DFT results

paratellurite (TeO2), Re substituting for Te | HSE (remark: this charge state isn't settled) | nearest-neighbour distance d_NN of Re (neighbour: O), charge +3 1.68 angstrom | magnitude of the Re displacement from its lattice site for defect charge +3 0.12 angstrom | nearest-neighbour distance d_NN of Re (neighbour: O), charge +2 1.68 angstrom | magnitude of the Re displacement from its lattice site for defect charge +2 0.41 angstrom | nearest-neighbour distance d_NN of Re (neighbour: O), charge +1 1.74 angstrom | magnitude of the Re displacement from its lattice site for defect charge +1 0.36 angstrom
cubic Cu2O in Pn-3m, Re substituting for Cu | r²SCAN | nearest-neighbour distance d_NN of Re (neighbour: O), charge +1 2.03 angstrom | magnitude of the Re displacement from its lattice site for defect charge +1 0.01 angstrom | nearest-neighbour distance d_NN of Re (neighbour: O), charge 0 2.04 angstrom | magnitude of the Re displacement from its lattice site for defect charge 0 0.01 angstrom | nearest-neighbour distance d_NN of Re (neighbour: O), charge -1 2.04 angstrom | magnitude of the Re displacement from its lattice site for defect charge -1 0.36 angstrom
Pb2ZrTiO6 in R3m, Re on Ti's site | r²SCAN (remark: this charge state isn't settled) | nearest-neighbour distance d_NN of Re (neighbour: O), charge +3 1.84 angstrom | magnitude of the Re displacement from its lattice site for defect charge +3 0.08 angstrom | nearest-neighbour distance d_NN of Re (neighbour: O), charge +2 1.81 angstrom | magnitude of the Re displacement from its lattice site for defect charge +2 0.08 angstrom | nearest-neighbour distance d_NN of Re (neighbour: O), charge +1 1.91 angstrom | magnitude of the Re displacement from its lattice site for defect charge +1 0.07 angstrom